DFT results

| crystal | symmetry | theory | remark | formation energy [eV per atom] |
|---|---|---|---|---|
| MnAg8Cu2 | C2/m | MACE-MPA-0 (machine-learned potential) | - | 0.10 |
| CsRbCdNiF6 | F-43m, No. 216 | HSE06 | not the ground state | -2.60 |
| SrAu2SnS4 | I222, No. 23 | r2SCAN-L | doubtful: it includes the strain energy of another functional's geometry | -0.81 |
| Ta2NbGe2 | P4/mbm, No. 127 | HSE06 | doubtful: it includes the strain energy of another functional's geometry | -0.43 |
| Ti4Ta3VN4 | I4mm, No. 107 | PBEsol | - | -1.24 |
| Fr2NaAsBr6 | Fm-3m | r2SCAN+D3(BJ)+SOC | doubtful: it includes the strain energy of another functional's geometry | -1.56 |
| TaTi4C5 | I4/m | PET-OMat-S (machine-learned potential) | - | -0.88 |
| MnFe3PdNi5 | Pmm2, No. 25 | LDA | doubtful: it includes the strain energy of another functional's geometry | 0.04 |
| HfIrSb | P-42m, No. 111 | vdW-DF3-opt2 | - | -0.62 |
| Mg4Sn3 | Immm, No. 71 | r2SCAN | - | -0.09 |
| Ca2Cu2PAs | P-6m2 | r2SCAN | - | -0.97 |
| CaNi2Ga | P63/mmc, No. 194 | PBEsol | - | -0.38 |
| PdSnTe4 | P21/c, No. 14 | r2SCAN | doubtful: it includes the strain energy of another functional's geometry | -0.16 |
| In2BP3 | I-4m2, No. 119 | r2SCAN+D3(BJ) | doubtful: it includes the strain energy of another functional's geometry | -0.04 |
| SnGe6Se2S3Te2 | Imm2, No. 44 | BLYP | doubtful: it includes the strain energy of another functional's geometry | -0.16 |
| Ir8Mg5CdSi2 | Amm2, No. 38 | MACE-MPA-0 (machine-learned potential) | - | -0.39 |
| ScTiGe4 | Amm2, No. 38 | PBEsol | - | -0.59 |
| Cu4Ge2S2TeSe3 | P1, No. 1 | PET-OMat-S (machine-learned potential) | - | -0.22 |
| SrBiSe2F | P4/nmm, No. 129 | PET-MAD-S 1.6+D3(BJ) (machine-learned potential) | - | -2.00 |
| PbGe3STe3 | Cm, No. 8 | PET-OMat-S (machine-learned potential) | - | -0.17 |
| Ta7NbC4 | P3m1, No. 156 | r2SCAN | - | -0.72 |
| Sr3SiO | Pnma, No. 62 | BEEF-vdW | doubtful: it includes the strain energy of another functional's geometry | -1.36 |
| Ca4Mg3CoS8 | Fmm2, No. 42 | PET-OMat-S (machine-learned potential) | - | -1.47 |
| Ti10Ga6C | P-31m, No. 162 | SevenNet-l3i5 (machine-learned potential) | - | -0.55 |
| PdAgO2 | P2/m, No. 10 | MACE-MPA-0 (machine-learned potential) | - | -0.42 |
| Ti3Ge | Cmcm, No. 63 | BEEF-vdW | doubtful: it includes the strain energy of another functional's geometry | -0.41 |
| V2CoPd | P4/mmm, No. 123 | HSE06 | doubtful: it includes the strain energy of another functional's geometry | -0.04 |
| Ni3PdGe4 | Cc, No. 9 | PBEsol | - | -0.38 |
| NbAu2Ag | R3m, No. 160 | HSE06 | doubtful: it includes the strain energy of another functional's geometry | 0.00 |
| Zr4GeC2S | P-6m2 | HSE06 | doubtful: it includes the strain energy of another functional's geometry | -1.24 |
| Ba2Sc2Cu2TeSe5 | Amm2 | PBEsol | - | -1.45 |
| Cs2Ge3Te5 | C2/m, No. 12 | PBEsol | - | -0.41 |